Simulation summary

(2,4-dimethylpentadienyl)(ethylcyclopentadienyl)ruthenium adsorbed on a full inhibitor layer of acetic acid (bound by AcOH + NH2* → C2H3O2* + NH3; 4.3 per nm²), less one molecule per cell, on a-Si<sub>3</sub>N<sub>4</sub> slab terminated by NH<sub>2</sub> (4.3 nm⁻²) and NH (4.3 nm⁻²) (1.16 nm² cell) was studied in ωB97M-V//r2SCAN+rVV10 (remark: not checked against measurements; one patch of a glass that a learned potential made; the slab has a lower form), where its molecular adsorption energy (negative if bound) equals -1.16 eV.
An O vacancy (charge +1; the missing O was bonded to 1 Ga and 2 Zn; nearest metals Zn at 1.7 Å, Zn at 1.8 Å, Ga at 2.5 Å, Zn at 2.7 Å and Zn at 2.8 Å) in amorphous Ga-Zn mixed oxide with a molar Ga-to-Zn ratio of 1:5 was studied in HSE06 (remark: not checked against measurements; a learned potential made the glass), where its energy relative to the mean of the two neighbouring charge states (positive if this form is never stable) equals 0.27 eV.
the monocation [Ru(C<sub>2</sub>O<sub>4</sub>)(H<sub>2</sub>O)<sub>4</sub>]⁺ in water solution (octahedral, doublet, ligand bound by 2 carboxyl O; ligand, in any protonation state: oxalate) was studied in ωB97M-V/SMD//B3LYP-D4 with 12 explicit outer waters, where its total intrinsic atomic orbital charge on the outer waters equals 0.54 e.
Within rev-vdW-DF2//r2SCAN+rVV10, Mo(CO)6 adsorbed on a full inhibitor layer of 1,3-dimethylimidazol-2-ylidene (bound by IMe → C5H7N2* + ½ H2; 3.4 per nm²), less one molecule per cell, on clean (110) facet of W (1.48 nm² cell) (remark: not checked against measurements; the adsorbed molecule has taken so much charge that it has all but reacted) is found to have a molecular adsorption energy (negative if bound) of -3.78 eV.
Within HSE06, interstitial O in a non-crystalline In-Ga-Zn mixed oxide (In:Ga:Zn = 1:3:6 by moles of metal) (at a site where it rests at charge 0 as a peroxide ion, with O bonded to Ga at 1.95 Å, Zn at 2.00 Å, Zn at 2.23 Å, and O bonded to In at 2.31 Å, In at 2.36 Å, Fermi level at the conduction band minimum, against ½O2) (remark: a learned potential made the glass; not checked against measurements, and a related check on crystals missed; a single hole may be bound too weakly; one site in one model) is found to have a formation energy (charge -1) of 0.40 eV.
Within optB88-vdW//rev-vdW-DF2, the reaction MoCl5* + SiH3* → MoCl4* + SiH3Cl* on Si-terminated hexagonal MoSi2(10-11) (remark: this method puts whole depositions too far uphill; the surface itself rearranges) is found to have a reaction energy (each species adsorbed separately) of 0.30 eV.
CH<sub>2</sub>CC on N-terminated ε-TaN(10-11) was studied in r2SCAN+rVV10//rev-vdW-DF2 (remark: the same calculation in rev-vdW-DF2 missed its lab check), where its formation energy (against CH4(g) and H2(g)) equals 2.75 eV.
[Cu(H<sub>2</sub>O)<sub>6</sub>]²⁺ + C<sub>2</sub>H<sub>3</sub>N = [Cu(C<sub>2</sub>H<sub>3</sub>N)(H<sub>2</sub>O)<sub>4</sub>]²⁺ + 2 H<sub>2</sub>O (aqueous) (ligand, in any protonation state: acetonitrile) was studied in ωB97M-V/SMD//B3LYP-D4 with 12 explicit outer waters (remark: this method missed its lab check; the method's mean absolute error on like measurements is 1.8 log units), where its log10 of the binding constant at 25 °C equals 2.0 and its standard Gibbs energy of reaction at 25 °C equals -11.7 kJ/mol.
the gas-phase dissociation ZnH(OtBu) → ZnH + OtBu was studied in r2SCAN-D4//ωB97X-D3(BJ) (remark: not checked against measurements), where its bond dissociation energy at 0 K equals 3.65 eV.
Ni<sub>i</sub> in HfO<sub>2</sub> (Pca2<sub>1</sub>) was studied in HSE06 (remark: a lower state may be missing; less sure for a partly filled d or f shell; a charge may not be stable; the carriers may be the host's own; the host's gap may be too narrow; this method missed its lab check), where its transition level above valence band (+4/+3) equals 0.28 eV and its transition level below conduction band (+4/+3) equals 5.79 eV.
adsorbed CHCHCHCHCCH on Al-terminated θ-CuAl<sub>2</sub>(001) was studied in r2SCAN+rVV10//rev-vdW-DF2 (remark: the same calculation in rev-vdW-DF2 missed its lab check), where its formation energy (against CH4(g) and H2(g)) equals 6.86 eV.
Within r2SCAN with HSE06 band edges, As<sub>i</sub> in corundum-type Ga<sub>2</sub>O<sub>3</sub> (with the pure elements as reservoirs) (remark: a lower state may be missing; an unsure finite-size correction; not checked against measurements) is found to have a formation energy with Fermi level in mid gap of 3.15 eV and a most stable charge with Fermi level in mid gap of 3 e.